trigonal ordered GaP0.5Sb0.5 (P3m1, trigonal) was studied in LDA, where its calculated VBM–CBM gap equals 0.00 eV.
Within r2SCAN+SOC, a neutral Y antisite on the In site in tetragonal YScInAl (P4mm, tetragonal) (32-atom simulation cell) is found to have a DOS within ~0.4 eV of EF of 0.675 states/eV per atom.
Cd substituting for Al (site 2 of 2) in ScAlN2 (P2/m) (1 in 6) was studied in r2SCAN+D3(BJ)-ATM (remark: doubtful: the moment doesn't fit the electron count, so bands are partly filled on this k-mesh), where its total spin magnetic moment of the cell equals 0.809 Bohr magnetons and its maximum local spin moment equals 0.136 Bohr magnetons.
A (100) film of TiWCu (about 8 Å thick (on the ordered crystal's own axes), with Ag for the outermost Cu) was studied in PBEsol, where its vacuum work function equals 4.05 eV.
Within mBEEF, tetragonal ZrNi2Si2 (I4/mmm, tetragonal) is found to have a DOS within ~0.2 eV of EF of 0.535 states/eV per atom.
Within MS-PBEl, a neutral In interstitial in trigonal In3PSb2 (P-3m1, trigonal) (pure-element reservoirs, 24-atom supercell) (remark: doubtful: it includes the strain energy of another functional's geometry) is found to have a defect formation energy of 1.14 eV.
Within HSEsol, a (001)-oriented surface of tetragonal AuInTe2 (I-42m, tetragonal) (t_film = 13.8 Å) is found to have an electron affinity (EA) of 4.09 eV.
P at the Se position (site 1 of 3) in triclinic Rb2Sb2SSe3 (P1, triclinic) (substituted fraction x = 1/12) was studied in r²SCAN, where its total spin magnetic moment of the cell equals 1 Bohr magnetons and its maximum local spin moment equals 0.297 Bohr magnetons.
Within r2SCAN+D3(BJ)-ATM+SOC, the (11-20) surface of V2IrC (R3m) (8.5 Å film) is found to have a calculated VBM–CBM gap of 0.00 eV.
Within LDA, Sn at the Sb position (site 1 of 4) in rhombohedral Al7P2AsSb4 (R3m, rhombohedral) (substituted fraction x = 1/16) (remark: doubtful: the moment doesn't fit the electron count, so bands are partly filled on this k-mesh) is found to have a total spin magnetic moment of the cell of 0.556 Bohr magnetons and a maximum local spin moment of 0.177 Bohr magnetons.
Within MVS, a neutral missing N atom (site 1 of 4) in trigonal Ta3W3C2N4 (P3m1, trigonal) (48-atom simulation cell) is found to have a DOS within ~0.4 eV of EF of 0.202 states/eV per atom.
Within SevenNet-0 (machine-learned potential), a neutral missing H atom (2-fold site) in tetragonal Ba2CdH6 (I4/mmm, tetragonal) (pure-element reservoirs, 36-atom supercell) is found to have a defect formation energy of -0.34 eV.
Within r²SCAN, S at the Sb position in orthorhombic Ba2HgSbBi (Cmc21, orthorhombic) (substituted fraction x = 1/6) is found to have a calculated energy separation between the highest filled and lowest empty states of 0.000 eV.
Within HSE06, rhombohedral Cd2In2O5 (R3m, rhombohedral) is found to have a calculated widest gap in the density of states around EF of 1.605 eV and a calculated energy separation between the highest filled and lowest empty states of 1.605 eV.
orthorhombic PtAuGa2 (Pmc21, orthorhombic) was studied in SevenNet-l3i5 (machine-learned potential), where its enthalpy of formation equals -0.46 eV atom⁻¹.
Within r²SCAN, a neutral missing In atom in trigonal Ag4CuIn (P3m1, trigonal) (pure-element reservoirs, 24-atom supercell) (remark: doubtful) is found to have a defect formation energy of -0.52 eV.